Calculated properties

1. tetragonal Ag$_{2}$YCa (space group P4/mmm): r2SCAN V$_{zz}$(Ag) -3.42 ×10²¹ V/m², asymmetry parameter η of the Ag EFG tensor 0.64
2. Na2Ca2(CO3)3 (space group Amm2): r2SCAN V$_{zz}$(Ca) -0.79 ×10²¹ V/m², asymmetry parameter η of the Ca EFG tensor 0.92, Ca quadrupolar coupling constant C$_{Q}$ (absolute value) 0.778 MHz, highest-frequency Ca NQR line 0.152 MHz